1. CoCaS2O8 (C2/m, No. 12), -0.5% uniaxial strain along [100]: HSE06 hybrid DFT longest distance from O to its first shell of neighbours 1.481 Å, mean transverse strain 0.090 %
2. C10H22MgN4O16P4 (P-1, No. 2): rVV10 longest distance from O to its first shell of neighbours 1.849 Å
3. TiCaGe2O7 (C2, No. 5), -0.5% biaxial strain in the (001) plane: HSE06 hybrid DFT longest distance from O to its first shell of neighbours 1.922 Å, strain normal to the (001) plane 0.493 %
4. Mo2CuZnO8 (P-1, No. 2), at 4 GPa: r2SCAN meta-GGA longest distance from O to its first shell of neighbours 2.192 Å, change in volume -5.348 %
5. CuS2O7 (P-1, No. 2), at 3 GPa: r2SCAN meta-GGA longest distance from O to its first shell of neighbours 1.639 Å, change in volume -6.787 %
6. C4H4O2 (P-1, No. 2): HSE06+D3 longest distance from O to its first shell of neighbours 1.235 Å
7. monoclinic TaInO4, -1% biaxial strain in the (001) plane: HSE06 hybrid DFT longest distance from O to its first shell of neighbours 2.121 Å, strain normal to the (001) plane 0.894 %
8. WBi2O6 (Aea2, No. 41), -3% biaxial strain in the (001) plane: HSE06 hybrid DFT longest distance from O to its first shell of neighbours 2.806 Å, strain normal to the (001) plane 1.087 %